DFT results

Q: What does r2SCAN meta-GGA give for Rb$_{3}$IrF$_{6}$ (C2/m, no. 12)?
A: The field gradient Vzz (Ir) is 1.51 ×10²¹ V/m², the field gradient's asymmetry (Ir) is 0.42, the quadrupole coupling size (Ir) is 29.8 MHz and the highest NQR line (Ir) is 15.3 MHz.

Task: estimate the r2SCAN meta-GGA result for Li$_{4}$RhIrO$_{6}$ (C2, no. 5).
Answer: field gradient Vzz (Ir) 28.1 ×10²¹ V/m², field gradient's asymmetry (Ir) 0.17, quadrupole coupling size (Ir) 554 MHz and highest NQR line (Ir) 278 MHz

Q: What does r2SCAN meta-GGA give for Ti3Rh2Au3 (P-62m)?
A: The field gradient Vzz (Au) is 19.6 ×10²¹ V/m², the field gradient's asymmetry (Au) is 0.41, the quadrupole coupling size (Au) is 259 MHz and the highest NQR line (Au) is 133 MHz.

Task: estimate the r2SCAN meta-GGA result for Fe$_{5}$IrPt$_{2}$ (I4/mmm, no. 139).
Answer: field gradient Vzz (Ir) 3.56 ×10²¹ V/m², field gradient's asymmetry (Ir) 0.00, quadrupole coupling size (Ir) 70.3 MHz, highest NQR line (Ir) 35.1 MHz, field gradient Vzz (Pt) 5.87 ×10²¹ V/m² and field gradient's asymmetry (Pt) 0.19

Q: What does r2SCAN meta-GGA give for Ni$_{5}$AuZn$_{6}$ (Cmmm, no. 65)?
A: The field gradient Vzz (Au) is 15.0 ×10²¹ V/m², the field gradient's asymmetry (Au) is 0.09, the quadrupole coupling size (Au) is 199 MHz and the highest NQR line (Au) is 99.5 MHz.

Task: estimate the r²SCAN+rVV10 result for KAuS (Cmcm, no. 63).
Answer: field gradient Vzz (Au) -54.1 ×10²¹ V/m² and field gradient's asymmetry (Au) 0.06

Task: estimate the r2SCAN meta-GGA result for Y$_{2}$AuB$_{2}$ (Cmmm, no. 65).
Answer: field gradient Vzz (B) -1.22 ×10²¹ V/m², quadrupole coupling size (B) 1.20 MHz and highest NQR line (B) 0.601 MHz

Q: What does r2SCAN meta-GGA give for La$_{5}$IrGe$_{2}$ (Pbam, no. 55)?
A: The field gradient Vzz (Ir) is 26.4 ×10²¹ V/m², the field gradient's asymmetry (Ir) is 0.96, the quadrupole coupling size (Ir) is 521 MHz and the highest NQR line (Ir) is 298 MHz.

Task: estimate the r2SCAN meta-GGA result for BaSr$_{3}$Ag (Pm$\bar{3}$m, no. 221).
Answer: field gradient Vzz (Sr) -7.31 ×10²¹ V/m², quadrupole coupling size (Sr) 53.9 MHz and highest NQR line (Sr) 8.99 MHz

Q: What does r2SCAN meta-GGA give for MgPt$_{2}$Zn$_{2}$ (P4/mbm, no. 127)?
A: The field gradient Vzz (Pt) is -26.2 ×10²¹ V/m² and the field gradient's asymmetry (Pt) is 0.32.

Q: What does r2SCAN meta-GGA give for Na4Au2SbAs (Amm2)?
A: The field gradient Vzz (Au) is -42.7 ×10²¹ V/m², the field gradient's asymmetry (Au) is 0.54, the quadrupole coupling size (Au) is 565 MHz and the highest NQR line (Au) is 296 MHz.

Task: estimate the r2SCAN meta-GGA result for Pt$_{4}$AuIn (P2$_{1}$/m, no. 11).
Answer: field gradient Vzz (Au) -9.53 ×10²¹ V/m², field gradient's asymmetry (Au) 0.97, quadrupole coupling size (Au) 126 MHz and highest NQR line (Au) 72.3 MHz

Task: estimate the r2SCAN meta-GGA result for Mg$_{6}$Ir$_{2}$Cu (P$\bar{3}$m1, no. 164).
Answer: field gradient Vzz (Ir) -3.47 ×10²¹ V/m², field gradient's asymmetry (Ir) 0.00, quadrupole coupling size (Ir) 68.4 MHz and highest NQR line (Ir) 34.2 MHz

Task: estimate the r2SCAN meta-GGA result for Rh$_{4}$IrPt$_{5}$ (P$\bar{1}$, no. 2).
Answer: field gradient Vzz (Ir) 2.29 ×10²¹ V/m², field gradient's asymmetry (Ir) 0.57, quadrupole coupling size (Ir) 45.3 MHz and highest NQR line (Ir) 23.8 MHz

Q: What does r2SCAN meta-GGA give for La$_{2}$PtAg (P4/mmm, no. 123)?
A: The field gradient Vzz (Pt) is -5.23 ×10²¹ V/m² and the field gradient's asymmetry (Pt) is 0.00.

Q: What does r2SCAN meta-GGA give for Ta$_{4}$W$_{3}$Pt (Pmmm, no. 47)?
A: The field gradient Vzz (Pt) is 17.3 ×10²¹ V/m² and the field gradient's asymmetry (Pt) is 0.36.

Task: estimate the r2SCAN meta-GGA result for SrPdPtGa$_{2}$ (P4/nmm, no. 129).
Answer: field gradient Vzz (Pt) -6.35 ×10²¹ V/m² and field gradient's asymmetry (Pt) 0.00

Task: estimate the r²SCAN+rVV10 result for K$_{3}$AuSe$_{2}$ (R$\bar{3}$c, no. 167).
Answer: field gradient Vzz (Au) -54.4 ×10²¹ V/m² and field gradient's asymmetry (Au) 0.00

Q: What does r2SCAN meta-GGA give for Y3IrSi2 (Pnma)?
A: The field gradient Vzz (Ir) is 40.0 ×10²¹ V/m², the field gradient's asymmetry (Ir) is 0.10, the quadrupole coupling size (Ir) is 790 MHz and the highest NQR line (Ir) is 395 MHz.

Q: What does r2SCAN meta-GGA give for Ag$_{4}$AuSe$_{2}$ (Cc, no. 9)?
A: The field gradient Vzz (Au) is -23.0 ×10²¹ V/m², the field gradient's asymmetry (Au) is 0.12, the quadrupole coupling size (Au) is 304 MHz and the highest NQR line (Au) is 152 MHz.

Task: estimate the r2SCAN meta-GGA result for HoPtGa (Pnma, no. 62).
Answer: field gradient Vzz (Pt) 29.8 ×10²¹ V/m² and field gradient's asymmetry (Pt) 0.32

Task: estimate the r2SCAN meta-GGA result for potassium aurate(III) (KAuO$_{2}$) (Pmmm, no. 47).
Answer: field gradient Vzz (Au) -11.2 ×10²¹ V/m², field gradient's asymmetry (Au) 0.06, quadrupole coupling size (Au) 148 MHz and highest NQR line (Au) 74.2 MHz

Q: What does r²SCAN+U give for MgNi2IrO6 (R3)?
A: The field gradient Vzz (Ir) is 4.43 ×10²¹ V/m² and the field gradient's asymmetry (Ir) is 0.00.

Q: What does r2SCAN meta-GGA give for BaHfIr (P4/nmm)?
A: The field gradient Vzz (Hf) is 15.4 ×10²¹ V/m².

Q: What does r2SCAN meta-GGA give for LaPd$_{2}$Pt$_{3}$ (P6/mmm, no. 191)?
A: The field gradient Vzz (Pt) is -19.1 ×10²¹ V/m² and the field gradient's asymmetry (Pt) is 0.87.

Task: estimate the r2SCAN meta-GGA result for Ti5Nb2Au (I4/mmm).
Answer: field gradient Vzz (Au) 0.20 ×10²¹ V/m² and field gradient's asymmetry (Au) 0.00

Task: estimate the r²SCAN+rVV10 result for Tl$_{2}$HgPdCl$_{6}$ (C2/m, no. 12).
Answer: field gradient Vzz (Hg) -53.0 ×10²¹ V/m², field gradient's asymmetry (Hg) 0.14, quadrupole coupling size (Hg) 496 MHz and highest NQR line (Hg) 249 MHz

Q: What does r²SCAN+rVV10 give for Au(O$_{2}$)F (C222$_{1}$, no. 20)?
A: The field gradient Vzz (Au) is 7.34 ×10²¹ V/m², the field gradient's asymmetry (Au) is 0.87, the quadrupole coupling size (Au) is 97.1 MHz and the highest NQR line (Au) is 54.3 MHz.

Task: estimate the r2SCAN meta-GGA result for Sr2Ca3Pt2 (C2/m).
Answer: field gradient Vzz (Pt) 9.21 ×10²¹ V/m² and field gradient's asymmetry (Pt) 0.26

Q: What does r2SCAN meta-GGA give for Ta$_{2}$CoAu (P4mm, no. 99)?
A: The field gradient Vzz (Au) is -5.42 ×10²¹ V/m² and the field gradient's asymmetry (Au) is 0.00.

Q: What does r2SCAN meta-GGA give for Ca$_{2}$La$_{2}$N$_{3}$ (C2/m, no. 12)?
A: The field gradient Vzz (Ca) is -3.18 ×10²¹ V/m², the field gradient's asymmetry (Ca) is 0.23, the quadrupole coupling size (Ca) is 3.14 MHz, the highest NQR line (Ca) is 0.668 MHz, the field gradient Vzz (La) is 16.6 ×10²¹ V/m² and the field gradient's asymmetry (La) is 0.08.

Task: estimate the r2SCAN meta-GGA result for CaPd$_{2}$Pt$_{3}$ (P6/mmm, no. 191).
Answer: field gradient Vzz (Pd) -2.49 ×10²¹ V/m²